Simulation summary

An N atom (in C12H31MoN4; bonded to 2 C and Mo; N-C 1.45 to 1.46 Å, N-Mo 1.96 Å) of the adsorbed product of the step O-H* + Mo(NtBu)2(NMe2)2 → O-Mo(NtBu)(NHtBu)(NMe2)2* on low-cristobalite SiO₂ (101) facet terminated by single silanols at 4.9/nm² (coverage 0.61 per nm²) was studied in r2SCAN on r2SCAN+rVV10 geometries (remark: the product may have lower forms), where its Bader effective charge of nitrogen in the ground state equals -1.20 e, its Bader atomic charge q(N) in the core-hole final state, hole charge counted equals -1.16 e and its number of electrons gained by the adsorbate on core-hole formation from Bader analysis, which overestimates the charge transfer equals 0.10. Within r2SCAN on r2SCAN+rVV10 geometries, an N atom (in C9H24HfN3; bonded to 2 C and Hf; one of 3 alike) of the adsorbed product of the step N-H* + Hf(NEtMe)4 → N-Hf(NEtMe)3* + HNEtMe on NH₂/H-terminated AlN(101̄0) (one NH₂ on each top-layer Al, one H on each top-layer N) (coverage 1.08 per nm²) (remark: the product may have lower forms) is found to have a Bader effective charge of nitrogen in the ground state of -1.29 e, a Bader atomic charge q(N) in the core-hole final state, hole charge counted of -1.20 e, a number of electrons gained by the adsorbate on core-hole formation from Bader analysis, which overestimates the charge transfer of 0.15 and a full span of initial-state N 1s XPS shifts within the set of like atoms (highest − lowest) of 0.28 eV.